Simulation summary

Crystal & Case & Functional & Remark & Overall ΔE per removed atom [eV] \\
\hline
F-terminated m-HfO2(-111) (18.3 F nm⁻²) & reaction Hf* + 4 F* + 2 PEt3(g) → Hf vacancy + HfF4(PEt3)2(g) at a top Hf atom (originally bonded to 6 F; already out on the surface, 6.3 Å from its lattice site), in a rebuilt form of the surface, 1.31 nm² cell & r2SCAN+rVV10 & not checked against measurements; the surface has many rebuilt forms, and lower ones may exist; the surface is metastable, as it has a lower form & 0.63 \\